First-principles data

When Ba₄PdIn₃ (space group Pmm2) is calculated with r2SCAN, the resistivity × MFP, worst axis is 54.8 ×10⁻¹⁶ Ω m² and the degree of spin polarization of the current is -14 %.

We ran r2SCAN+U on Nb₃VO₈ (space group Cm) and found that its resistivity × MFP, worst axis is 486 ×10⁻¹⁶ Ω m² and its degree of spin polarization of the current is -2 %.

We ran r2SCAN on Mg₂MoPt₉ (space group P4/mmm) and found that its resistivity × MFP, worst axis is 26.0 ×10⁻¹⁶ Ω m² and its degree of spin polarization of the current is 6 %.

When SrIrIn3Ga (space group Pmma) is calculated with r2SCAN, the resistivity × MFP, worst axis is 35.6 ×10⁻¹⁶ Ω m².

When Nb₃PdCu (space group I4mm) is calculated with r2SCAN, the resistivity × MFP, worst axis is 27.7 ×10⁻¹⁶ Ω m².

We ran r2SCAN on Y₃Sc₂In₃ (space group Immm) and found that its resistivity × MFP, worst axis is 41.0 ×10⁻¹⁶ Ω m².

We ran r2SCAN on La₃Pd₇Si₄ (space group C2/m) and found that its resistivity × MFP, worst axis is 38.9 ×10⁻¹⁶ Ω m².

We ran r2SCAN on CaRu₂CP (space group Cmcm) and found that its resistivity × MFP, worst axis is 20.0 ×10⁻¹⁶ Ω m².

We ran r2SCAN on Hf₃ZrRu₂ (space group P4/mmm) and found that its resistivity × MFP, worst axis is 20.3 ×10⁻¹⁶ Ω m².

We ran r2SCAN on Y2Ag3Si (space group Fmmm) and found that its resistivity × MFP, worst axis is 27.0 ×10⁻¹⁶ Ω m².

We ran r2SCAN on La₂TiIr₄Ga₃ (space group P-4m2) and found that its resistivity × MFP, worst axis is 36.2 ×10⁻¹⁶ Ω m².

When Mn₂OF₃ (space group C2/m) is calculated with r2SCAN+U, the resistivity × MFP, worst axis is 835 ×10⁻¹⁶ Ω m² and the degree of spin polarization of the current is 100 %.

When YScPd (space group Pnma) is calculated with r2SCAN, the resistivity × MFP, worst axis is 31.2 ×10⁻¹⁶ Ω m².

We ran r2SCAN on Sr₂ZnGe₃ (space group Fmmm) and found that its resistivity × MFP, worst axis is 67.7 ×10⁻¹⁶ Ω m².

When Sr₂CaAu₄Al₃ (space group P-4m2) is calculated with r2SCAN, the resistivity × MFP, worst axis is 38.2 ×10⁻¹⁶ Ω m².

We ran r2SCAN+U on Sr3Mn2GaO9 (space group P-3m1) and found that its resistivity × MFP, worst axis is 43.9 ×10⁻¹⁶ Ω m² and its degree of spin polarization of the current is -100 %.

We ran r2SCAN on Sc₃AgIn₂ (space group P4/mmm) and found that its resistivity × MFP, worst axis is 41.9 ×10⁻¹⁶ Ω m².

We ran r2SCAN on YRh3Ge2 (space group P63/mmc) and found that its resistivity × MFP, worst axis is 23.7 ×10⁻¹⁶ Ω m².

We ran r2SCAN on Y₃CuS₂ (space group Immm) and found that its resistivity × MFP, worst axis is 30.3 ×10⁻¹⁶ Ω m² and its degree of spin polarization of the current is 7 %.

We ran r2SCAN on La3Pd2Si3 (space group Cmcm) and found that its resistivity × MFP, worst axis is 65.6 ×10⁻¹⁶ Ω m².

When Ta₆Al₇ (space group R-3m) is calculated with r2SCAN, the resistivity × MFP, worst axis is 17.2 ×10⁻¹⁶ Ω m².

We ran r2SCAN on Ti4SbN2S (space group P-6m2) and found that its resistivity × MFP, worst axis is 19.2 ×10⁻¹⁶ Ω m².

When Y₂Ta₂C₃ (space group C2/m) is calculated with r2SCAN, the resistivity × MFP, worst axis is 44.9 ×10⁻¹⁶ Ω m².

We ran r2SCAN on MgGa₂ (space group P6/mmm) and found that its resistivity × MFP, worst axis is 8.16 ×10⁻¹⁶ Ω m².

We ran r2SCAN on Ag₉In₂Sn (space group P4/mmm) and found that its resistivity × MFP, worst axis is 12.0 ×10⁻¹⁶ Ω m².

We ran r2SCAN on NbCo₅Ga₄ (space group P4/mmm) and found that its resistivity × MFP, worst axis is 36.2 ×10⁻¹⁶ Ω m².

We ran r2SCAN+rVV10 on EuSc2Te4 (space group P2/m) and found that its resistivity × MFP, worst axis is 656 ×10⁻¹⁶ Ω m² and its degree of spin polarization of the current is 87 %.

We ran r2SCAN on Ti2Co3Si (space group P63/mmc) and found that its resistivity × MFP, worst axis is 14.8 ×10⁻¹⁶ Ω m² and its degree of spin polarization of the current is -7 %.

When Zr2MoGa (space group P4/mmm) is calculated with r2SCAN, the resistivity × MFP, worst axis is 23.6 ×10⁻¹⁶ Ω m².

We ran r2SCAN on CaPd9Sn2 (space group P4/mmm) and found that its resistivity × MFP, worst axis is 23.4 ×10⁻¹⁶ Ω m².

When Y3Cu2Ge4 (space group C2/m) is calculated with r2SCAN, the resistivity × MFP, worst axis is 38.2 ×10⁻¹⁶ Ω m².

We ran r2SCAN on Nb₂Ru₅SiB₂ (space group P4/mbm) and found that its resistivity × MFP, worst axis is 56.7 ×10⁻¹⁶ Ω m².